Within DFT (LDA), Mg2Pt (1 0 1) (I4/mcm) (slab thickness = 10.5 Å) (remark: doubtful: it includes the strain energy of another functional's geometry) is found to have a surface energy of 1.31 J m-2.

HgZn2S3 (1 1 0) (P2_1) (slab thickness = 3.8 Å) was studied in DFT (r2SCAN), where its surface energy equals 0.30 J m-2.

Within DFT-PBEsol, Ni5In (1 0 0) (Cmmm) (slab thickness = 5.5 Å) is found to have a surface energy of 2.13 J m-2.

The (11-20) surface of LaFe2Si (R-3m) (6.1 Å film) was studied in optPBE-vdW (remark: doubtful: it includes the strain energy of another functional's geometry), where its surface energy equals 1.64 J m-2.

Within DFT-PBEsol, Nb2Co2In (1 0 1) (P4/mbm) (slab thickness = 8.4 Å) is found to have a surface energy of 2.31 J m-2.

A (0 1 0) slab of BVO (BiVO4) (Pbcn) (slab thickness = 5.9 Å) was studied in DFT-PBEsol, where its surface energy equals 0.31 J m-2.

Ba2IrO3 (0 1 0) (Immm) (slab thickness = 8.0 Å) was studied in DFT (r2SCAN), where its surface energy equals 1.04 J m-2.

Within hybrid DFT (HSE06), RhNi2Te6 (11-20) (P-31m) (slab thickness = 13.4 Å) (remark: doubtful: it includes the strain energy of another functional's geometry) is found to have a surface energy of 0.61 J m-2.

La2Pd4P3 (1 0 0) (I-4m2) (slab thickness = 8.3 Å) was studied in DFT (r2SCAN), where its surface energy equals 1.38 J m-2.

Within DFT (r2SCAN), the (110) surface of HfFeIrGa (F-43m) (6.5 Å film) is found to have a surface energy of 1.90 J m-2.

V3W3N4 (1 1 0) (P4mm) (slab thickness = 6.1 Å) was studied in hybrid DFT (HSE06) (remark: doubtful: it includes the strain energy of another functional's geometry), where its surface energy equals 1.92 J m-2.

BaRuP (1 0 1) (P4/nmm) (slab thickness = 3.7 Å) was studied in DFT (r2SCAN), where its surface energy equals 0.98 J m-2.